First-principles data

When the reaction Hf(NEtMe)4 → Hf(NEtMe)3* + NEtMe* (Hf(NEtMe)4 = tetrakis(ethylmethylamido)hafnium) on Ru(0001), with a full layer of H in fcc hollows (1.01 nm² cell) is calculated with rev-vdW-DF2//r2SCAN+rVV10 (remark: r2SCAN+rVV10 missed its lab check on barriers; a lower path may exist; crowded by its periodic images), the activation barrier (from the adsorbed state) is 1.30 eV and the transition-state energy (relative to the separated reactants) is 0.24 eV.
We ran rev-vdW-DF2//r2SCAN+rVV10 on the reaction [C6H6N]* + HfCp2Me2 → Me* + [C6H6N]Hf(C5H5)2Me (HfCp2Me2 = bis(cyclopentadienyl)dimethylhafnium) at a full inhibitor layer of aniline (bound by aniline → C6H6N* + ½ H2; 5.4 per nm²) on clean Cu(111) (1.48 nm² supercell) (remark: not checked against measurements; a surface atom is drawn up, over an unknown barrier) and found that its reaction energy (from the separated reactants to the adsorbed products) is -0.01 eV and its reaction energy (from the separated reactants to the separated products) is 1.33 eV.
When the reaction MoOCl4 → MoCl4* + O* (in which further bonds part too) on TiN(111), with a full layer of F in the places of the next N (0.93 nm² cell) is calculated with r2SCAN+rVV10 (remark: this method missed its lab check on barriers; a structure isn't fully relaxed; its electronic state is in doubt; other bonds change too; the path was followed in a higher electronic state; the saddle may be that of another motion), the transition-state energy (relative to the separated reactants) is -1.05 eV and the largest barrier from a minimum on the path itself is 1.05 eV.
When the reaction O-H* + MoCp2H2 → O-MoH2(C5H5)* + CpH (MoCp2H2 = bis(cyclopentadienyl)dihydridomolybdenum) on OH-terminated amorphous Ta2O5 (4.7 OH nm⁻²) (1.27 nm² supercell) is calculated with HSE06-D3(BJ)//r2SCAN+rVV10 (remark: r2SCAN+rVV10 missed its lab check on barriers; one patch of a glass that a learned potential made; the slab has a lower form), the activation barrier (from the adsorbed state) is 2.51 eV and the transition-state energy (relative to the separated reactants) is 0.91 eV.
When the reaction [C4H9S]* + MoCp2H2 → H* + [C4H9S]MoH(C5H5)2 (MoCp2H2 = bis(cyclopentadienyl)dihydridomolybdenum) at a full inhibitor layer of butanethiol (bound by BuSH → C4H9S* + ½ H2; 6.1 per nm²), less one molecule per cell, on clean W(110) (1.48 nm² supercell) is calculated with r2SCAN+rVV10 (remark: not checked against measurements; other bonds change too; the reference layer relaxed to a lower form), the reaction energy (from the separated reactants to the adsorbed products) is 1.27 eV and the reaction energy (from the separated reactants to the separated products) is 1.69 eV.
We ran transition-state theory on r2SCAN+rVV10 on the reaction O-H* + HfCl4 → O-HfCl3* + HCl at a full inhibitor layer of CF3C2H4SH (bound by CF3C2H4SH + OH* → C3H4SF3* + H2O; 3.3 per nm²) on amorphous HfO2 with 6.7 OH per nm² (1.19 nm² cell, gas at 10 Pa) (remark: not checked against measurements; an unconfirmed saddle; one patch of a glass that a learned potential made; the separated products may be too high; with estimated vibrations) and found that its log10 of the net rate per site in s⁻¹, ignoring competing reactions (150 °C) is 4.2, its log10 of the net rate per site in s⁻¹, ignoring competing reactions (250 °C) is 4.1 and its log10 of the net rate per site in s⁻¹, ignoring competing reactions (350 °C) is 4.0.
We ran HSE06-D3(BJ)//r2SCAN+rVV10 on the reaction N-H* + Hf(NMe2)4 → N-Hf(NMe2)3* + HNMe2 (Hf(NMe2)4 = tetrakis(dimethylamido)hafnium) at a full inhibitor layer of (3-aminopropyl)triethoxysilane (bound by APTES → SiC9H22NO3* + H*; 1.7 per nm²) on amorphous Si3N4 with 4.3 NH2 and 4.3 NH per nm² (1.16 nm² cell) (remark: not checked against measurements; an unconfirmed saddle; its edge-sharing tetrahedra may be unusually reactive; one patch of a glass that a learned potential made; the reference layer relaxed to a lower form; the slab has a lower form) and found that its transition-state energy (relative to the separated reactants) is 0.00 eV, its activation barrier (from the adsorbed state) is 0.85 eV and its shift of the transition-state energy by the inhibitor (inhibited less uninhibited surface, each at its best site) is 0.93 eV.
When tris(tert-butoxy)(hydroxy)silane adsorbed on a full inhibitor layer of (dimethylamino)trimethylsilane (bound by SiMe3(NMe2) + H* → SiC3H9* + C2H7N; 0.7 per nm²) on methylated amorphous SiO2 as a model for SiOCH, with 2.8 Si–CH3 nm⁻² and 1.4 OH nm⁻² (1.45 nm² periodic slab, gas held at 10 Pa) is calculated with transition-state theory on HSE06-D3(BJ)//r2SCAN+rVV10 (remark: not checked against measurements; one patch of a glass that a learned potential made; the slab may have a lower form; with estimated vibrations), the log10 of the equilibrium fractional coverage by the intact molecule, ignoring reactions (250 °C) is -7.0.
We ran rev-vdW-DF2//r2SCAN+rVV10 on the reaction Ru(tmm)(CO)3 → Ru(tmm)(CO)2* + CO* (Ru(tmm)(CO)3 = tricarbonyl(trimethylenemethane)ruthenium) at a full inhibitor layer of butanethiol (bound by BuSH → C4H9S* + H*; 2.5 per nm²) on bare TiC(100) (1.21 nm² cell) (remark: not checked against measurements; an unconfirmed saddle) and found that its transition-state energy (relative to the separated reactants) is 0.23 eV, its activation barrier (from the adsorbed state) is 0.75 eV and its shift of the transition-state energy by the inhibitor (inhibited less uninhibited surface, each at its best site) is 0.70 eV.
We ran transition-state theory on rev-vdW-DF2//r2SCAN+rVV10 on the reaction Ge-H* + MoCl5 → Ge-MoCl4* + HCl on (2×1)-reconstructed Si0.5Ge0.5(100) with each dimer atom capped by one H (1.22 nm² periodic slab, gas held at 10 Pa) (remark: this method missed its lab check on sticking probabilities; one random arrangement of the alloy) and found that its log10 of the net rate per site in s⁻¹, ignoring competing reactions (150 °C) is 2.4, its log10 of the net rate per site in s⁻¹, ignoring competing reactions (250 °C) is 1.8, its log10 of the net rate per site in s⁻¹, ignoring competing reactions (350 °C) is 1.5 and its log10 of the net rate per site in s⁻¹, ignoring competing reactions (450 °C) is 1.3.
We ran transition-state theory on HSE06-D3(BJ)//r2SCAN+rVV10 on the reaction O-[C8H11O2Si]* + MoCl5 → O-MoCl4* + [C8H11O2Si]Cl at a full inhibitor layer of trimethoxy(phenyl)silane (bound by SiPh(OMe)3 + H* → SiC8H11O2* + CH4O; 1.8 per nm²) on OH-terminated amorphous Al2O3 (7.2 OH nm⁻²) (1.11 nm² periodic slab, gas held at 10 Pa) (remark: not checked against measurements; a product has no bond to the surface, and might desorb; an unconfirmed saddle; one patch of a glass that a learned potential made; other bonds change too; the separated products may be too high; the slab has a lower form; with estimated vibrations) and found that its log10 of the net rate per site in s⁻¹, ignoring competing reactions (250 °C) is -0.7, its log10 of the net rate per site in s⁻¹, ignoring competing reactions (400 °C) is -0.8 and its log10 of the net rate per site in s⁻¹, ignoring competing reactions (550 °C) is -0.8.
When the reaction Si-H* + MoCl5 → Si-Cl* + MoHCl4 at a full inhibitor layer of butanethiol (bound by BuSH + NH2* → C4H9S* + NH3; 3.4 per nm²), less one molecule per cell, on Si(100)(2×1) saturated with one NH2/H pair per dimer (all NH2 on one side of the row) (1.18 nm² periodic slab, gas held at 10 Pa) is calculated with transition-state theory on rev-vdW-DF2//r2SCAN+rVV10 (remark: not checked against measurements; an electron may have moved between the precursor and the surface; with estimated vibrations), the Arrhenius activation energy of the reaction from the adsorbed state (400 °C) is 0.95 eV, the log10 of the rate constant of the reaction from the adsorbed state in s⁻¹ (400 °C) is 6.3, the log10 of the reverse rate constant in s⁻¹ (400 °C) is 9.3 and the log10 of the reaction probability per collision (400 °C) is -3.9.
When tricarbonyl(2,3-dimethylbutadiene)ruthenium adsorbed on 4H-SiC(0001), with one H on each top Si atom (0.98 nm² cell, gas at 10 Pa) is calculated with transition-state theory on r2SCAN+rVV10 (remark: not checked against measurements; on the hexagonally stacked one of this polytype's two terraces), the log10 of the equilibrium fractional coverage by the intact molecule, ignoring reactions (250 °C) is -10.2.
When the reaction Hf(NEtMe)4 → HfC9H24N3* + C3H8N* (Hf(NEtMe)4 = tetrakis(ethylmethylamido)hafnium) on clean NiSi(010) (Pnma setting, b the shortest axis) (2.26 nm² periodic slab, gas held at 10 Pa) is calculated with transition-state theory on optB88-vdW//r2SCAN+rVV10 (remark: r2SCAN+rVV10 missed its lab check on sticking probabilities; the slab has a lower form), the Arrhenius activation energy of the reaction from the adsorbed state (250 °C) is 0.13 eV, the log10 of the rate constant of the reaction from the adsorbed state in s⁻¹ (250 °C) is 12.0, the log10 of the reverse rate constant in s⁻¹ (250 °C) is 7.3 and the log10 of the reaction probability per collision (250 °C) is 0.0.
We ran transition-state theory on rev-vdW-DF2//r2SCAN+rVV10 on the reaction [C6H5N]H* + Hf(NMe2)4 → [C6H5N]Hf(NMe2)3* + HNMe2 (Hf(NMe2)4 = tetrakis(dimethylamido)hafnium) at a full inhibitor layer of aniline (bound by aniline → C6H6N* + H*; 3.6 per nm²) on bare CoSi2(111), ending in a Si-Co-Si trilayer (1.10 nm² cell, gas at 10 Pa) (remark: not checked against measurements; from a constrained structure, not a true saddle; the final products' energy is unknown; with estimated vibrations) and found that its log10 of the net rate per site in s⁻¹, ignoring competing reactions (150 °C) is -68.4, its log10 of the net rate per site in s⁻¹, ignoring competing reactions (250 °C) is -56.9 and its log10 of the net rate per site in s⁻¹, ignoring competing reactions (350 °C) is -49.0.
When the reaction [C6H5N]H* + Hf(NMe2)4 → [C6H5N]Hf(NMe2)3* + HNMe2 (Hf(NMe2)4 = tetrakis(dimethylamido)hafnium) at a full inhibitor layer of aniline (bound by aniline → C6H6N* + ½ H2; 3.0 per nm²) on bare Rh(111) (0.99 nm² cell) is calculated with r2SCAN+rVV10 (remark: r2SCAN+rVV10's magnetism here may be an artefact), the Bader charge of the reacting H atom at the transition state is 0.46 e and the Bader charge of the reacting Hf atom at the transition state is 2.47 e.